crystal; space group; case; theory; remark; result
Pt3Se4 (platinum selenide); R-3m; substitutional Cl on the Se site (site 2 of 2), 1 in 16; rVV10; -; electronic DOS in a window of about ±0.4 eV centered on the Fermi energy 0.363 states/eV per atom
Sb3 Sn4 Te1; Cmmm; neutral native Sb interstitial, 32-atom cell; DFT-PBEsol; -; electronic DOS in a window of about ±0.4 eV centered on the Fermi energy 0.444 states/eV per atom
Ba-Mg-Al compound BaMg9Al3; C2/m; substitutional Ag on the Mg site (10-fold site), 1 in 36; DFT-PBEsol; doubtful; electronic DOS in a window of about ±0.4 eV centered on the Fermi energy 0.420 states/eV per atom
LaNiSb; P63/mmc; Pb substituting for Sb, 1 in 8; r2SCAN+SOC; -; electronic DOS in a window of about ±0.4 eV centered on the Fermi energy 0.534 states/eV per atom
Hf1 S2 Ta1 Te2; P3m1; -; vdW-DF-C09; -; electronic DOS in a window of about ±0.4 eV centered on the Fermi energy 0.456 states/eV per atom
Mo-Fe-Pt compound MoFe4Pt; F-43m; substitutional Pb on the Mo site, 1 in 4; DFT-PBEsol; doubtful; "electronic DOS in a window of about ±0.4 eV centered on the Fermi energy 0.847 states/eV per atom; spin polarization near EF -0.75 %; net spin magnetisation per cell 28.02 Bohr magnetons; largest on-site spin moment 1.899 Bohr magnetons"
La-Pt-Pd compound La2PtPd5; Pbam; substitutional Co on the Pt site, 1 in 4; DFT (r2SCAN); -; "electronic DOS in a window of about ±0.4 eV centered on the Fermi energy 0.279 states/eV per atom; spin polarization near EF -15.90 %; net spin magnetisation per cell 2.019 Bohr magnetons; largest on-site spin moment 1.873 Bohr magnetons"
YNi11Si; C2/m; neutral N interstitial, 26-atom cell; DFT-PBEsol; -; "electronic DOS in a window of about ±0.4 eV centered on the Fermi energy 1.417 states/eV per atom; spin polarization near EF -10.77 %; largest on-site spin moment 0.168 Bohr magnetons"
Ba-Fe-Al compound BaFe2Al9; P6/mmm; -; LAK; -; electronic DOS in a window of about ±0.4 eV centered on the Fermi energy 0.569 states/eV per atom
Ca-Pt-Pd-Ga compound CaPtPdGa2; I-4m2; substitutional Sn on the Ga site, 1 in 10; optB86b-vdW; -; electronic DOS in a window of about ±0.4 eV centered on the Fermi energy 0.501 states/eV per atom
Ba-Sr-Ca compound Ba2Sr2Ca3; R-3m; -; DFT (r2SCAN); -; electronic DOS in a window of about ±0.4 eV centered on the Fermi energy 1.392 states/eV per atom
C1 Mo2 N3 Nb2; P2/m; -; SG4; -; electronic DOS in a window of about ±0.4 eV centered on the Fermi energy 0.288 states/eV per atom